DFT results

Q: What does DFT-LDA give for CaZnO2 in P3m1 (under biaxial strain of -1.5% in the (11-20) plane)?
A: The volume is 13.8 Å³/atom.

Task: estimate the DFT (PBEsol) result for L12 PtPd3 in Pm-3m.
Answer: density of states within about 0.2 eV of the Fermi level 1.878 states/eV per atom, mean Fermi velocity 2.824 10⁵ m/s, shear modulus (Hill average) 65.21 GPa, Young's modulus (Hill average) 179.4 GPa, elastic constant C11 289.5 GPa and elastic constant C12 215.7 GPa